According to PET-OMAD-S (machine-learned potential), Ga5NAs4 (space group No. 160) has a Hill-averaged shear modulus GH of 33.48 GPa, a VRH Young's modulus of 87.30 GPa, an elastic tensor component C11 of 116.2 GPa, an elastic tensor component C12 of 61.52 GPa, an elastic tensor component C13 of 38.97 GPa and an elastic tensor component C33 of 157.2 GPa. At the rVV10 level, MgNb2O2F8 (space group No. 12) shows a Hill-averaged shear modulus GH of 8.68 GPa, a VRH Young's modulus of 23.20 GPa, a max. Γ phonon freq. (computed cell) of 990.3 1/cm and a ν_VRH of 0.337.